Ca3PbF8 (space group Pm-3m) (+0.8% biaxial strain in the (001) plane) was studied in r2SCAN, where its density equals 4.561 g/cm^3, its average nearest-neighbor distance equals 2.400 Å, its shortest F–neighbor distance in the first coordination shell equals 2.390 Å, its first-shell F bond distance (max.) equals 2.908 Å and its out-of-plane strain normal to (001) equals -0.544 %. Experiment gives IrO2 (P42/mnm) a highest zone-centre phonon of 752 cm⁻¹ (rutile, A1g, highest of Raman-active modes only, Raman scattering). rutile iridium dioxide was studied in PET-OMAD-S (machine-learned potential) (remark: without LO-TO splitting), where its maximum zone-center phonon frequency (no LO-TO splitting) equals 772 cm^-1. Within HSE06, orthorhombic TaNb2Au6Al3 (space group #65) is found to have a V/N of 17 Å³ per atom. Within HSE06, hcp barium metal (space group #194) (initial structure: hcp) (remark: doubtful: it includes the strain energy of another functional's geometry) is found to have an energy relative to bcc of 11.95 meV per atom. Within PBEsol, AgLaPt (space group P4/nmm) is found to have a DOS within ~0.2 eV of EF of 0.433 states/eV per atom, a G_VRH of 37.82 GPa, a modulus of elasticity (Hill average) of 100.7 GPa, a C11 of 141.7 GPa, a C12 of 92.07 GPa and a C13 of 70.71 GPa. Within SCAN+rVV10, rhombohedral Zr4CN3 (space group #166) (under +4.5% shear between [0001] and [1-100]) is found to have a DOS within ~0.2 eV of EF of 0.287 states/eV per atom. monoclinic Cu2InGaW4O16 (space group #5) was studied in LDA (remark: doubtful: it includes the strain energy of another functional's geometry), where its E_form equals -2.1 eV atom⁻¹. Within HSE06, rhombohedral K5H4F (space group #166) (under +1.2% shear between [0001] and [11-20]) is found to have a calculated bandgap of 4.5 eV.